When (NH4)2Nd2(CO3)(C2O4)3·2H2O (P-1) is calculated with HSE06 (remark: 4f levels left out), the calculated minimum vertical gap between the valence and conduction bands is 5.08 eV.
When Bi3GaTe6 (Cmc2_1) is calculated with HSE06, the calculated minimum vertical gap between the valence and conduction bands is 0.95 eV, the calculated E_g^SOC is 0.33 eV and the calculated lowest direct energy gap with spin–orbit effects is 0.52 eV.
When TlPb2InF8 (P2/m) is calculated with HSE06, the calculated minimum vertical gap between the valence and conduction bands is 4.47 eV, the calculated E_g^SOC is 4.17 eV and the calculated lowest direct energy gap with spin–orbit effects is 4.24 eV.
When Ga3HfBr7 (Cm) is calculated with r²SCAN+rVV10, the calculated minimum vertical gap between the valence and conduction bands is 2.65 eV and the calculated E_g^SOC is 2.46 eV.
We ran HSE06 on C8H14O6 (P2_1) and found that its calculated minimum vertical gap between the valence and conduction bands is 7.49 eV and its calculated E_g^SOC is 7.46 eV.
When CaCdCl4 (P2/m) is calculated with r²SCAN+rVV10, the calculated minimum vertical gap between the valence and conduction bands is 4.44 eV.
We ran HSE06 on NaCaBiF6 (P3) and found that its calculated minimum vertical gap between the valence and conduction bands is 6.98 eV, its calculated E_g^SOC is 5.36 eV and its calculated lowest direct energy gap with spin–orbit effects is 5.78 eV.
We ran HSE06 on Rb5ScO4 (Pmmn) and found that its calculated minimum vertical gap between the valence and conduction bands is 3.12 eV and its calculated E_g^SOC is 3.12 eV.